Calculated properties

AlHg2In3Y6 (I4mm) by DFT-r2SCAN => density of states within about 0.4 eV of the Fermi level 0.599 states/eV per atom
rock-salt NZr (Fm-3m) by HSE12s => density of states within about 0.4 eV of the Fermi level 0.268 states/eV per atom
Ru4VZr3 (Im-3m) by DFT-r2SCAN => density of states within about 0.4 eV of the Fermi level 0.513 states/eV per atom, spin polarisation near the Fermi level 53.94 %, highest zone-centre vibration of the computed cell 248.2 cm⁻¹, largest spin moment on one atom 1.628 μB, energy of mixing from VRu and ZrRu in the Pm-3m structure 63.21 meV/atom
ZrTaCoSi2 (F222) by DFT-PBEsol => density of states within about 0.4 eV of the Fermi level 0.792 states/eV per atom, spin polarisation near the Fermi level 0.57 %, largest spin moment on one atom 1.056 μB
Co8NiRh (P4/m) by DFT-r2SCAN => density of states within about 0.4 eV of the Fermi level 0.902 states/eV per atom, spin polarisation near the Fermi level -68.61 %, highest zone-centre vibration of the computed cell 250.4 cm⁻¹, largest spin moment on one atom 2.003 μB, energy of mixing from RhCo4 and NiCo4 in the I4/m structure 4.563 meV/atom
AlB2-type ZrB2 (P6/mmm) by MS2 => density of states within about 0.4 eV of the Fermi level 0.103 states/eV per atom
La2Sb2SiSn3 (Fmmm) by DFT-PBEsol (remark: doubtful) => density of states within about 0.4 eV of the Fermi level 0.610 states/eV per atom
Ag5Sn (R32) by DFT-PBEsol => density of states within about 0.4 eV of the Fermi level 0.268 states/eV per atom, highest zone-centre vibration of the computed cell 165.4 cm⁻¹
Al3Ti2Zn (P63/mmc), with the lattice vectors of Sc2ZnAl3 by DFT (LDA) => density of states within about 0.4 eV of the Fermi level 0.715 states/eV per atom
GaIn2Rh2Ru (I4/mmm) by HISS => density of states within about 0.4 eV of the Fermi level 0.184 states/eV per atom, energy of mixing from RuRh2Ga3 and RuRh2In3 in the P4/mmm structure 43.07 meV/atom
Mg2HfIn (C2/m) by HSE12s => density of states within about 0.4 eV of the Fermi level 0.363 states/eV per atom
AuNi5Sn6 (R-3), -2.25% (0001) biaxial strain, out-of-plane dimension fixed by r2SCAN+SOC => density of states within about 0.4 eV of the Fermi level 0.435 states/eV per atom
GeSn2 (P3m1), +4.5% uniaxial strain along [0001], other dimensions held by DFT-PBEsol => density of states within about 0.4 eV of the Fermi level 0.182 states/eV per atom, energy relative to the unstrained cell 15.40 meV/atom, uniaxial stress, positive in tension 3.355 GPa
HfN6Nb2Ti3 (P312) by DFT-PBEsol => density of states within about 0.4 eV of the Fermi level 0.528 states/eV per atom, shear modulus (Hill average) 176.9 GPa, Young's modulus (Hill average) 440.5 GPa, elastic constant C11 493.6 GPa, elastic constant C12 136.8 GPa, elastic constant C13 183.6 GPa
Co2Ir2Rh (Cmcm) by optB88-vdW => density of states within about 0.4 eV of the Fermi level 1.394 states/eV per atom, spin polarisation near the Fermi level -3.26 %, largest spin moment on one atom 0.887 μB
Si2Ti2V (P4/mbm) by DFT-r2SCAN => density of states within about 0.4 eV of the Fermi level 0.562 states/eV per atom, highest zone-centre vibration of the computed cell 492.1 cm⁻¹
CoNi3Zr8 (P422) by DFT-PBEsol => density of states within about 0.4 eV of the Fermi level 1.129 states/eV per atom, shear modulus (Hill average) 25.83 GPa, Young's modulus (Hill average) 72.66 GPa, highest zone-centre vibration of the computed cell 217.7 cm⁻¹, energy of mixing from Zr2Co and Zr2Ni in the I4/mcm structure -0.174 meV/atom, Poisson's ratio (Hill average) 0.407
NiPtRuW (Pmmm) by DFT-HSE06 => density of states within about 0.4 eV of the Fermi level 0.546 states/eV per atom, highest zone-centre vibration of the computed cell 238.5 cm⁻¹, energy of mixing from WRu2Ni and WPt2Ni in the P4/mmm structure -52.64 meV/atom
LaO (Fddd) by HSE03 (remark: doubtful: the average over energy may be far from the value at the Fermi level itself, and can even change the other way) => density of states within about 0.4 eV of the Fermi level 0.326 states/eV per atom
Zr2ZnN (C2/m) by BEEF-vdW => density of states within about 0.4 eV of the Fermi level 0.503 states/eV per atom
LaNbRu3Ta (I4/mmm) by r2SCAN+SOC => density of states within about 0.4 eV of the Fermi level 0.574 states/eV per atom
OPt4S2SeTe4 (Cm) by optPBE-vdW => density of states within about 0.4 eV of the Fermi level 0.299 states/eV per atom, energy of mixing from Pt2SSeTe2 and Pt2SOTe2 in the P3m1 structure 17.98 meV/atom
A15 AuTi3 by WC => density of states within about 0.4 eV of the Fermi level 1.075 states/eV per atom
O2PbTiZr (Cmcm) by optB88-vdW => density of states within about 0.4 eV of the Fermi level 0.608 states/eV per atom, spin polarisation near the Fermi level 34.34 %, largest spin moment on one atom 0.706 μB